Computed values

β-copper diarsenate was studied in r2SCAN meta-GGA, where its As NQCC (absolute value) equals 108 MHz and its highest pure quadrupole resonance frequency of arsenic equals 54.9 MHz.
CrSn2Se4 (Pbam) was studied in r2SCAN meta-GGA, where its formation energy per atom equals -0.51 eV/atom.
Within r2SCAN+rVV10, K3LaU2Te6 (#12) is found to have a formation energy per atom of -1.42 eV/atom.
CuIn5Se8 (#5) was studied in r2SCAN+rVV10, where its centre of gravity of the occupied Se 4p states with respect to the top of the valence band equals -3.09 eV.
Within r2SCAN+U+rVV10, K2AgCuBr5 (#36) is found to have a calculated E_g of 0.00 eV.
Within r2SCAN meta-GGA, Ni2CoAl (#139) is found to have an unscreened Drude plasma frequency ħω_p of 5.26 eV, a smallest principal Drude plasma energy ħω_p of 4.82 eV, a lowest plasmon energy ħω_pl of 19.24 eV, a −ε′/ε″ (633 nm) of 0.33, a solar energy absorption of an opaque layer of 36 % and a T_vis of a 10 nm film of 20 %.
Sc6Au5Sn (#71) was studied in r2SCAN meta-GGA, where its average interband ε₂ between 800 and 2500 nm equals 20.
La5Ag4 (#12) was studied in r2SCAN meta-GGA, where its shear elastic modulus equals 11.8 GPa, its Young's modulus equals 32.5 GPa, its Poisson's ratio equals 0.38, its volumetric mass density equals 6.85 g/cm3, its bulk modulus −V(∂P/∂V) equals 43.8 GPa and its universal anisotropy index (5G_V/G_R + K_V/K_R − 6) equals 1.1.